Crystal & Space group & Functional & Result \\
\hline
Cr3Ir & Pm-3n & r²SCAN & paramagnetic Curie–Weiss temperature -2430 K \\
NbAuZnAl & Pmmm & r²SCAN & electric field gradient (EFG) V_zz at niobium nuclei 1.05 ×10²¹ V/m²; EFG asymmetry parameter η at the Nb site 0.76; size of the Nb NMR quadrupolar coupling C_Q 8.11 MHz; highest Nb NQR frequency 1.29 MHz; electric field gradient (EFG) V_zz at zinc nuclei 4.75 ×10²¹ V/m²; EFG asymmetry parameter η at the Zn site 0.19 \\